At the DD-PBE0 on HSE06 geometries level, Pd on Al's site in wurtzite AlN (P63mc) (charge 0, spin 3/2, about C3v symmetry, nucleus: Al with 4 N at 1.89 to 1.91 Å, 4.98 Å from the atom with the most spin) shows a ²⁷Al nuclear quadrupole coupling constant (NQCC) of 2.46 MHz and a spin density integrated over the atom's Voronoi cell of 0.003 electrons.
At the PBEsol on HSE06 geometries level, an yttrium dopant on an aluminum site neighboring a zinc dopant on an aluminum site (Y_{Al}–Zn_{Al}) in α-Al2O3 (R-3c) (charge 0, spin 1/2, about C1 symmetry, nucleus: Al with 6 O at 1.85 to 1.96 Å, 1.92 Å from the atom with the most spin) shows a ²⁷Al nuclear quadrupole coupling constant (NQCC) of 2.64 MHz and a spin density integrated over the atom's Voronoi cell of -0.002 electrons.